{"compound": "La₂Ni₄Si₃P", "space_group": "P4mm", "method": "r²SCAN", "wavelength (dip in reflectance) [nm]": 720, "reflectance (dip in reflectance) [%]": 41}
{"compound": "YMg₄Ag₂", "space_group": "P4₂/mnm", "method": "r²SCAN", "wavelength (dip in reflectance) [nm]": 720, "reflectance (dip in reflectance) [%]": 70}
{"compound": "Sc₆PdAu₅", "space_group": "Cmmm", "method": "r²SCAN", "wavelength (dip in reflectance) [nm]": 500, "reflectance (dip in reflectance) [%]": 23}
{"compound": "IrAuSn₄", "space_group": "P4/mmm", "method": "r²SCAN", "wavelength (dip in reflectance) [nm]": 440, "reflectance (dip in reflectance) [%]": 49}
{"compound": "Ba₂AuZn₄Al₃", "space_group": "P4̄m2", "method": "r²SCAN", "wavelength (dip in reflectance) [nm]": 390, "reflectance (dip in reflectance) [%]": 51}
{"compound": "BaAuInAl₂", "space_group": "I4mm", "method": "r²SCAN", "wavelength (dip in reflectance) [nm]": 720, "reflectance (dip in reflectance) [%]": 55}
{"compound": "Sc₃RuIn₃Ge₂", "space_group": "P6̄2m", "method": "r²SCAN", "wavelength (dip in reflectance) [nm]": 650, "reflectance (dip in reflectance) [%]": 47}
{"compound": "ErPdSi", "space_group": "Pmmn", "method": "r²SCAN", "wavelength (dip in reflectance) [nm]": 480, "reflectance (dip in reflectance) [%]": 44}